## CoVO4(100) slab in C2/m, No. 12, 5.5 Å thick layer
HSE results
calculated min. direct gap: 3.712 eV

## BiRu3O6 in R3, No. 146, neutral interstitial hydrogen (H_i), 30-atom host supercell, chemical potentials taken from the elemental phases
r²SCAN results
formation enthalpy: 0.28 eV

## ZrMnZnCu3 in R3m, No. 160
GGA-PBEsol results
electronic density of states near the Fermi level (within about 0.4 eV): 0.836 states/eV per atom
electron spin polarization in an energy window around EF: -57.28 %
maximum local spin moment: 3.451 Bohr magnetons
spin-orbit-induced magnetic anisotropy energy (positive for an easy axis): 0.003 meV per atom
K_MCA (> 0 for an easy axis): 0.041 MJ/m³
orbital moment m_orb of the most strongly magnetic element: 0.022 Bohr magnetons

## CoSn4 in I41/acd, (110) surface, 8.7 Å film
HSE results
electron work function: 4.25 eV

## ZrB2, (10-11) slab, ca. 13 Å thick
HSE results
electronic density of states near the Fermi level (within about 0.2 eV): 0.158 states/eV per atom

## Hf2TaSnS8 in P3m1, Sb substituting for Hf (site 2 of 2), 1 in 8
optB88-vdW results
remark: doubtful: it includes the strain energy of another functional's geometry
energy of substitution: 5.48 eV

## Ta2W3Mo2 in C2/m, No. 12
HISS results
electronic density of states near the Fermi level (within about 0.4 eV): 0.417 states/eV per atom

## ordered GaP0.5Sb0.5(010) slab in Cm, No. 8, 10.2 Å thick layer
MS-B86bl results
ionization energy: 4.85 eV

## Ru2IrCo4(11-20) slab in R3m, No. 160, 6.5 Å thick layer
optPBE-vdW results
electron work function: 4.74 eV

## La5As4S in I4/mmm, (110) surface, 9.1 Å film
r2SCAN+D4 results
electronic density of states near the Fermi level (within about 0.2 eV): 0.281 states/eV per atom

## Ta3WMo8(001) slab in Immm, No. 71, 14.3 Å thick layer
r²SCAN results
electron work function: 4.06 eV

## ScBi3S6 in R-3, Se substituting for S (site 2 of 2), 1 in 24
DD-RSH-CAM results
calculated width of the largest electronic gap close to EF: 2.601 eV
calculated gap between the highest occupied and lowest unoccupied levels: 2.601 eV